We ran DFT-HSE06 on YAlN<sub>2</sub> (P4/mmm, #123) and found that its orientationally averaged effective hole mass (harmonic average) is 0.317 m_0 and its formation energy referenced to the Fm-3m phases of YN and AlN is 514.1 meV atom⁻¹.
We ran DFT-r2SCAN on the (001) face of scheelite-type LiBiF<sub>4</sub> (film thickness 8.4 Å) and found that its ionization energy is 8.08 eV.
We ran DFT (LDA) on YTi2Al4 (I4/mmm) and found that its electronic density of states near the Fermi level (within about 0.4 eV) is 0.955 states/eV per atom.
When a neutral O interstitial in W4Cr5 (I4/mmm) (27-atom cell, Cr-rich) is calculated with DFT-PBEsol (remark: doubtful), the E<sub>form</sub> is 1.21 eV.
When Ti<sub>Ca</sub> in Ca<sub>3</sub>Bi<sub>2</sub>Sb (P6<sub>3</sub>/mcm, #193) (doped with 16.7% titanium) is calculated with DFT-r2SCAN (remark: doubtful), the total magnetic moment per cell is 0.500 μ_B and the largest on-site spin moment is 0.584 μ_B.
We ran DFT-r2SCAN on the (10-10) face of MgS (P6<sub>3</sub>mc, #186) (film thickness 3.5 Å) and found that its ionization energy is 4.90 eV.
We ran r2SCAN+D3(BJ) on neutral V<sub>F</sub> in IrAlF<sub>6</sub> (R-3, #148) (cell size N<sub>atoms</sub> = 32) and found that its total magnetic moment per cell is 1 μ_B and its largest on-site spin moment is 0.537 μ_B.
When Te<sub>S</sub> (next to 2 Ca and 4 Ge) in Ca<sub>3</sub>GeS<sub>4</sub> (Pmm2, #25) (1 in every 16 substituted) is calculated with AM05, the calculated widest DOS gap near the Fermi level E<sub>F</sub> is 1.301 eV and the calculated HOMO-LUMO energy gap ΔE<sub>HL</sub> is 1.301 eV.